r2SCAN+rVV10 predicts that K2RuBr6 in I4/mmm, #139 has a total magnetic moment per atom of 0.00 μB per atom. r2SCAN+D4 gives (CH5N)(C2N2S3) in P1, #1 a total magnetic moment per atom of 0.00 μB per atom. r2SCAN+rVV10 gives Cs2PtH2 in I4/mmm, #139 a total magnetic moment per atom of 0.00 μB per atom. r²SCAN gives CsRuO3 in Pmmn, #59 a total magnetic moment per atom of 0.00 μB per atom. r²SCAN predicts that FeO2 in R3 has a total magnetic moment per atom of 0.00 μB per atom. r²SCAN gives SrCu2Sn2 in P4/nmm a total magnetic moment per atom of 0.00 μB per atom. r²SCAN predicts that KVO3 in C2/c, #15 has a total magnetic moment per atom of 0.00 μB per atom. r²SCAN predicts that Sc3MgH6 in P-3m1, #164 has a total magnetic moment per atom of 0.00 μB per atom. r²SCAN predicts that Li2MgBeH6 in P21/m, #11 has a total magnetic moment per atom of 0.00 μB per atom. r²SCAN gives Rh2MnSi in Pmma, #51 a total magnetic moment per atom of 0.00 μB per atom. r2SCAN+rVV10 predicts that KTlAu2I4 in I422 has a total magnetic moment per atom of 0.00 μB per atom. r2SCAN+rVV10 predicts that W2MoO2Br11 in P-1, #2 (remark: the magnetic order is undecided) has a total magnetic moment per atom of 0.00 μB per atom. r²SCAN gives BaRh2Zn2B in P4/mmm, #123 a total magnetic moment per atom of 0.00 μB per atom. HSEsol predicts that Cs2BiInCl6 in C2/m has a total magnetic moment per atom of 0.00 μB per atom. r2SCAN+rVV10 gives Cs3Cd2F7 in I4/mmm, #139 a total magnetic moment per atom of 0.00 μB per atom. r2SCAN+rVV10 gives La3SbTe3 in Cc, #9 a total magnetic moment per atom of 0.00 μB per atom. r²SCAN gives Ti2NiPt in Fm-3m a total magnetic moment per atom of 0.00 μB per atom. PBE gives LiMnSe2 in P-6m2, #187 a total magnetic moment per atom of 1.03 μB per atom. PBE gives Cs4CrS4 in P-421c, #114 a total magnetic moment per atom of 0.00 μB per atom. HSE06 gives BiB2O3F3 in P1, #1 a total magnetic moment per atom of 0.00 μB per atom. r2SCAN+rVV10 gives LiV2F7 in C2/c, #15 (remark: the magnetic order is undecided) a total magnetic moment per atom of 0.00 μB per atom. r2SCAN+rVV10 predicts that KMg4Bi3 in Cmcm, #63 has a total magnetic moment per atom of 0.00 μB per atom. r²SCAN predicts that ZrNbO4F in P2221 has a total magnetic moment per atom of 0.00 μB per atom. r²SCAN predicts that Na3LaAl2P4 in P2/c, #13 has a total magnetic moment per atom of 0.00 μB per atom. r2SCAN+rVV10 predicts that AlSbSe2S in Pnma, #62 has a total magnetic moment per atom of 0.00 μB per atom. r²SCAN predicts that Zr2SnSb3 in P21/m, #11 has a total magnetic moment per atom of 0.00 μB per atom. r²SCAN gives LuScF6 in Fm-3m, #225 a total magnetic moment per atom of 0.00 μB per atom. r²SCAN predicts that Ce2CrReN6 in I4mm, #107 has a total magnetic moment per atom of 0.00 μB per atom. r2SCAN+U+rVV10 gives CuNi(OH)6 in P1, #1 a total magnetic moment per atom of 0.00 μB per atom. r²SCAN gives CuGe2N3 in Imm2, #44 a total magnetic moment per atom of 0.00 μB per atom. r2SCAN+rVV10 predicts that RbLiZnS2 in I-4m2 has a total magnetic moment per atom of 0.00 μB per atom. r²SCAN predicts that RbCaRh4SiP3 in I4/mmm, #139 has a total magnetic moment per atom of 0.00 μB per atom.